## the reaction TiF4* + SiI3* → TiF3* + SiFI3* on Si/Ti-terminated C54-TiSi2(131) (axes a < b < c)
RPBE//rev-vdW-DF2 results
remark: this method puts whole depositions too far uphill; an adsorbate has partly split; close to its periodic image, so may depend on the cell's size
reaction energy (each species adsorbed separately): 0.24 eV

## Nb2N [P-31m], Ge on Nb's site
r²SCAN results
Bader charge of Ge: -0.25 e
magnetic moment of Ge: 0 μB
relaxation volume: 0.8 Å³
shortest Ge-N distance: 2.21 Å
shortest Ge-Nb distance: 2.82 Å

## SiO2 [P41212], α-cristobalite structure, in shear on (011) along [100], other stresses relaxed
r²SCAN results
distance between the Si-O neighbours that the load stretches most (at 17.5% shear strain): 1.625 Å
distance between the Si-O neighbours that the load stretches most (at 21% shear strain): 1.629 Å
distance between the Si-O neighbours that the load stretches most (at 24.5% shear strain): 1.632 Å
distance between the Si-O neighbours that the load stretches most (at 28% shear strain): 1.636 Å
distance between the Si-O neighbours that the load stretches most (at 31.5% shear strain): 1.639 Å
distance between the Si-O neighbours that the load stretches most (at 35% shear strain): 1.643 Å

## C diffusion along the Σ9 (221)[1-10] symmetric tilt grain boundary in fcc Ir
RPBE results
remark: the same calculation in r2SCAN missed its lab check
activation energy including any defect formation (along [1-10]): 0.58 eV
activation energy including any defect formation (along [11-4]): 2.10 eV
activation energy in the easiest direction minus the bulk's: -0.90 eV
activation energy in the easiest direction minus the bulk's, plus the segregation energy: -2.42 eV

## germanium and cerium co-doped Hf0.5Zr0.5O2, antipolar orthorhombic phase (Pbca), at 6.25% and 6.25% of cation sites, respectively, 0 GPa, Hf14Zr14Ge2Ce2O64 quasirandom supercell, single configuration
r²SCAN+rVV10 results
effective coordination number of Ge: 5.8
mean bond length of Ge: 1.952 Å
effective coordination number of Hf: 6.8
mean bond length of Hf: 2.134 Å
effective coordination number of Zr: 6.8
mean bond length of Zr: 2.147 Å

## short-circuited CoSi2(111)/Al0.67Sc0.33N(0001)/CoSi2(111) capacitor with a wurtzite film and Si-terminated electrodes, 8 cation planes thick, ordered alloy with zigzag chains of the rarer cation, fluorite-type CoSi2 strained to fit the film, abrupt single-domain model, polarized from bottom to top, with one N vacancy in the outermost layer at the bottom interface, one per 83 Å², neutral cell, planes counted from the interface that the polarization points away from
r²SCAN+rVV10 results
remark: not checked against measurements; an electrode reconstructed
out-of-plane polar cation-anion offset in cation plane 1: 0.50 Å
out-of-plane polar cation-anion offset in cation plane 2: 0.51 Å
out-of-plane polar cation-anion offset in cation plane 3: 0.51 Å
out-of-plane polar cation-anion offset in cation plane 4: 0.51 Å
out-of-plane polar cation-anion offset in cation plane 5: 0.51 Å
out-of-plane polar cation-anion offset in cation plane 6: 0.50 Å

## antipolar o-Hf0.5Zr0.5O2 (Pbca), polar-phase (101) in-plane lattice, ε∥ = 0%, this phase in its lowest-energy epitaxial orientation, single quasirandom Hf16Zr16O64 supercell
r²SCAN+rVV10 results
volume per cation site: 33.38 Å³
mean in-plane stress (positive if tensile): 1.2 GPa

## amorphous Ga-Zn-O with Ga:Zn = 2:1, O atom (bonded to 2 Ga and 1 Zn; 2.96 Å from the defect) at an O vacancy holding one H (charge +1; as H on metal; the missing O was bonded to 2 Ga and 1 Zn; nearest metals Zn at 1.7 Å, Ga at 1.8 Å, Ga at 3.1 Å, Ga at 3.3 Å and Ga at 3.3 Å)
r²SCAN results
remark: not checked against measurements; a learned potential made the glass; without the cell's charged background, about 0.2 eV higher per unit of positive charge; with the core hole its sign may differ
initial-state O 1s binding-energy shift (relative to its element's mean in the defect-free film): 0.48 eV
initial-state O 1s binding-energy shift (relative to the same atom without the defect): -0.09 eV